First-principles data

crystal & symmetry & system & method & remark & classical electron trapping barrier from configuration-coordinate potential energy curves, defect charge -1 before capture [eV] & non-radiative electron-capture barrier by Marcus theory, starting from charge state -1 [eV] \\
\hline
diamond cubic Si & Fd-3m & vacancy of Si, net spin 1 μB at charge -1 and 0 μB at charge -2 & hybrid DFT (HSE06) & the spin is unsure; one vibration describes it poorly; such barriers missed their lab check, and real ones can be far lower & 0.08 & 0.01 \\